Simulation summary

| Crystal | Space group | Case | Theory | Remark | Result |
|---|---|---|---|---|---|
| (110)-oriented HfTiMoNi surface | P4mm | thickness t = 6.7 Å | DFT-HSE06 | - | calculated band gap 0.00 eV |
| CoAu3Al6 | P3m1 | Cu substituting for Au (next to 7 Al), 1 in 12 | DFT-HSE06 | - | average DOS within approximately ±0.4 eV of the Fermi level 0.171 states/eV per atom |
| Ge2Si | C2 | (001) surface, 12.1 Å film, hydrogen-capped | DFT-HSE06 | - | calculated lowest direct bandgap 2.053 eV; surface formation energy with respect to the bulk and H2 molecules 0.280 J m-2 |
| SnSb3 | Pmm2 | neutral Sn vacancy, 32-atom cell, Sn-rich | DFT-HSE06 | doubtful: it includes the strain energy of another functional's geometry | energy of formation 0.88 eV |
| Cu2SiSe3 | Cmc2_1 | Ga on the Si site, substituted fraction x = 1/6 | DFT (LDA) | doubtful: it includes the strain energy of another functional's geometry | energy of substitution -0.53 eV |
| RuCo5Cu2 | P-6m2 | Au substituting for Cu, 25% Au | DFT (LDA) | - | average DOS within approximately ±0.4 eV of the Fermi level 1.151 states/eV per atom; spin polarisation of the electronic states near the Fermi level -29.97 %; M_tot per cell 15.38 μ_B; highest spin magnetic moment among all atomic sites 1.579 μ_B |
| (101)-oriented MoCr4 surface | I4/m | thickness t = 10.6 Å | BEEF-vdW | - | electron work function 4.28 eV |
| NaLiRu2O6 | C2 | - | vdW-DF2 | - | average DOS within approximately ±0.4 eV of the Fermi level 0.490 states/eV per atom |
| (100)-oriented IrPd3 surface | I4/mmm | thickness t = 3.9 Å | DFT-PBEsol | - | γ_surf 2.12 J m-2 |
| ordered Sn0.5Ge0.5Si2N4 | I-4 | neutral Si antisite on the N site (next to 2 Si), 28-atom supercell, referenced to the pure elements | DFT-HSE06 | - | energy of formation 7.01 eV |
| KMnCl3 (potassium manganese chloride) | P4/mbm | - | DFT-r2SCAN | not the ground state | average volume per atom 24.8 Å^3/atom |
| Au2Cu3In | P-62m | - | r²SCAN+SOC | - | average DOS within approximately ±0.2 eV of the Fermi level 0.331 states/eV per atom |
| Cu2ZnSiTe2Se2 | P1 | - | rMS-RPBEl | doubtful: it includes the strain energy of another functional's geometry | energy relative to the composition-weighted average of Cu2ZnSiTe4 and Cu2ZnSiSe4 in their P1 forms 13.01 meV per atom |
| MgPdGa | I4mm | - | DFT-HSE06 | - | calculated band gap 0.00 eV |
| Co2Ni7 | - | (11-20) film, about 8 Å thick ({211} on the underlying cubic axes), with Cu for the outermost Ni | optB88-vdW | - | average DOS within approximately ±0.2 eV of the Fermi level 1.238 states/eV per atom; spin polarisation of the electronic states near the Fermi level -71.90 %; highest spin magnetic moment among all atomic sites 1.705 μ_B |
| CaCu2Al | - | (11-20)-oriented film, ca. 10 Å thick, outermost aluminum exchanged for tin | DFT-HSE06 | - | calculated band gap 0.00 eV |
| (110)-oriented La4AgIn surface | P4/mmm | thickness t = 11.1 Å | DFT (LDA) | - | average DOS within approximately ±0.2 eV of the Fermi level 1.371 states/eV per atom |
| ZnSiO3 | R3m | Ga substituting for Zn, 1 in 7 | DFT-PBEsol | - | calculated highest occupied to lowest unoccupied eigenvalue gap 0.245 eV |
| D019 MoIr3 | - | Zn on the Ir site, substituted fraction x = 1/18 | DFT-r2SCAN | - | energy of substitution 0.71 eV |
| NbCoTe2 | P3m1 | neutral missing Co atom, 36-atom supercell, referenced to the pure elements | r²SCAN+rVV10 | - | energy of formation 1.02 eV |
| BaMn3As3 | P6_3/m | - | MACE-MPA-0 (machine-learned potential) | - | lowest q = 0 optical phonon frequency ν_opt (minus sign if imaginary) 66.41 cm^-1 |
| UCo3 | C2/m | Fe on the Co site (site 1 of 3), substituted fraction x = 1/27 | rVV10 | - | average DOS within approximately ±0.4 eV of the Fermi level 1.631 states/eV per atom |
| (110)-oriented MgTaRh2 surface | P4/mmm | thickness t = 4.3 Å | DFT-HSE06 | - | average DOS within approximately ±0.2 eV of the Fermi level 0.611 states/eV per atom |
| ZnIn2Se2S2 | Cmm2 | - | PET-OMat-S (machine-learned potential) | - | average volume per atom 26.5 Å^3/atom |
| SiGeC3 | Cm | - | GFN1-xTB (tight binding) | - | calculated band gap 0.98 eV |
| (100)-oriented Ta3Al2 surface | P4/mbm | thickness t = 6.9 Å | DFT-PBEsol | - | γ_surf 2.84 J m-2 |
| RbCuMnTeS | C222_1 | - | DFT-PBEsol | not the ground state | ΔEf -0.54 eV/atom |
| TaSn2 | I4/mcm | Al on the Sn site, substituted fraction x = 1/16 | DFT-PBEsol | - | average DOS within approximately ±0.4 eV of the Fermi level 0.527 states/eV per atom |
| MgZrPtAg | F-43m | - | mBEEF | doubtful: it includes the strain energy of another functional's geometry | ΔEf -0.69 eV/atom |
| (11-20)-oriented Ga2Al2NP3 surface | P3m1 | thickness t = 9.2 Å | DFT-r2SCAN | doubtful: it includes the strain energy of another functional's geometry | γ_surf 0.44 J m-2 |
| Ag3Cu2Pt2 | Fmmm | - | EAM (force field) | doubtful: it relaxed to a cell whose proportions differ from the given one's by over 8% | energy relative to the composition-weighted average of Ag3Cu4 and Ag3Pt4 in their I4/mmm forms -13.89 meV per atom |
| MnZn12 | Im-3 | - | MACE-MPA-0 (machine-learned potential) | - | VRH shear modulus G 10.56 GPa; polycrystalline Young's modulus (Hill) 30.11 GPa; elastic stiffness coefficient c11 82.23 GPa; elastic stiffness coefficient c12 59.77 GPa; elastic stiffness coefficient c44 10.14 GPa; maximum phonon frequency at Γ (simulation cell) 188.8 cm^-1 |